Calculated properties

compound; symmetry; system; theory; result
copper gallium oxide (CuGaO2); R-3m, #166; keeping the CuAlO2 lattice; PBEsol; "mean nearest-neighbour distance 1.835 Å; mean Ga-site bond distance (CN = 6) 1.936 Å"
ZnSnBr6; -; sheet, +2% biaxial strain in its plane; PBEsol; "mean nearest-neighbour distance 2.617 Å; separation of the outermost nuclei along the surface normal 3.001 Å; shortest Sn nearest-neighbour distance 2.633 Å; longest Sn bond length in the first coordination shell 2.633 Å"
Al2InN3; Immm, #71; keeping the Sc2InN3 lattice; PBEsol; "mean nearest-neighbour distance 2.150 Å; mean Al-site bond distance (CN = 6) 2.227 Å"
PdSe2O5; C2/c, #15; under biaxial strain of -3% in the (010) plane, other dimensions fixed; rev-vdW-DF2; "mean nearest-neighbour distance 1.775 Å; shortest Se nearest-neighbour distance 1.719 Å; longest Se bond length in the first coordination shell 1.815 Å"
W3Mo4; Fmmm, #69; under biaxial strain of +1.6% in the (001) plane, other dimensions fixed; PBE; "mean nearest-neighbour distance 2.758 Å; shortest W nearest-neighbour distance 2.762 Å; longest W bond length in the first coordination shell 2.793 Å"
titanium(IV) sulfide (TiS2); P-3m1, #164; keeping the TiSe2 lattice; PBE+D3(BJ); "mean nearest-neighbour distance 2.443 Å; mean S-site bond distance (CN = 3) 2.443 Å"
scandium aluminate (ScAlO3); R3c, #161; keeping the GaAlO3 lattice; PBEsol; "mean nearest-neighbour distance 1.866 Å; mean Sc-site bond distance (CN = 6) 2.087 Å"
YAl5N6; R32, #155; keeping the ScAl5N6 lattice; PBE; "mean nearest-neighbour distance 1.917 Å; mean Y-site bond distance (CN = 5) 2.194 Å"
Pb6OSe5; C2/m, #12; keeping the Pb6OS5 lattice; PBE; "mean nearest-neighbour distance 2.833 Å; mean Se-site bond distance (CN = 6) 3.006 Å"
Fe3Co2Pt; P4/mmm, #123; under biaxial strain of -2.25% in the (001) plane, other dimensions fixed; PBEsol; "mean nearest-neighbour distance 2.454 Å; shortest Co nearest-neighbour distance 2.386 Å; longest Co bond length in the first coordination shell 2.604 Å"
MgLa2O4; I4/mmm, #139; under +2.25% shear between [110] and [001]; PBEsol; "mean nearest-neighbour distance 2.119 Å; shortest La nearest-neighbour distance 2.304 Å; longest La bond length in the first coordination shell 2.816 Å"
NbWV2O8; P2/m, #10; +2% uniaxial deformation along [100], cell otherwise fixed; PBE; "mean nearest-neighbour distance 1.982 Å; shortest V nearest-neighbour distance 1.968 Å; longest V bond length in the first coordination shell 2.052 Å"
silver tantalate (AgTaO3); Pm-3m, #221; under biaxial strain of +4.5% in the (001) plane, other dimensions fixed; PBEsol; "mean nearest-neighbour distance 2.191 Å; shortest O nearest-neighbour distance 1.979 Å; longest O bond length in the first coordination shell 2.068 Å"
TiPt3Al8; C222, #21; keeping the TiCu3Al8 lattice; PBEsol; "mean nearest-neighbour distance 2.568 Å; mean Pt-site bond distance (CN = 10) 2.591 Å"
VOBrI; -; sheet, on the lattice of NbOBrI; PBE; "mean nearest-neighbour distance 2.132 Å; separation of the outermost nuclei along the surface normal 3.917 Å; average V-site bond length (first coordination sphere) 1.634 Å"
AlBNSb; P-6m2, #187; keeping the AlBNAs lattice; PBE+D3(BJ); "mean nearest-neighbour distance 1.881 Å; mean Sb-site bond distance (CN = 3) 1.881 Å"
wurtzite zinc sulphide; P6_3mc, #186; under +2.4% shear between [11-20] and [1-100]; PBE; "mean nearest-neighbour distance 2.353 Å; shortest S nearest-neighbour distance 2.353 Å; longest S bond length in the first coordination shell 2.363 Å"
ScAgOS; I-4m2, #119; keeping the ErAgOS lattice; PBE; "mean nearest-neighbour distance 2.385 Å; average Sc-site bond length (first coordination sphere) 2.479 Å"
KAg2PS4; I-42m, #121; keeping the KAg2SbS4 lattice; PBE; "mean nearest-neighbour distance 2.405 Å; mean P-site bond distance (CN = 4) 2.093 Å"
NaTi2CAs; P4mm; on the lattice of NaTi2CP; PBEsol; "mean nearest-neighbour distance 2.244 Å; mean As-site bond distance (CN = 4) 2.548 Å"
CdGeCl6; -; sheet; PBEsol; "mean nearest-neighbour distance 2.350 Å; separation of the outermost nuclei along the surface normal 2.731 Å; cell length a 6.326 Å; mean Cl-site bond distance (CN = 2) 2.460 Å"
Fe2Co3Ni3; P4mm, #99; +1% uniaxial deformation along [001], cell otherwise fixed; PBEsol; "mean nearest-neighbour distance 2.462 Å; shortest Fe nearest-neighbour distance 2.455 Å; longest Fe bond length in the first coordination shell 2.497 Å"
zinc(II) oxide (ZnO); -; 2D form, strained +3% along both in-plane axes; PBEsol; "mean nearest-neighbour distance 2.049 Å; separation of the outermost nuclei along the surface normal 0.000 Å; shortest O nearest-neighbour distance 2.049 Å; longest O bond length in the first coordination shell 2.049 Å"
cubic indium(III) nitride; -; +2% uniaxial deformation along [111], cell otherwise fixed; PBE; "mean nearest-neighbour distance 2.193 Å; shortest In nearest-neighbour distance 2.193 Å; longest In bond length in the first coordination shell 2.206 Å"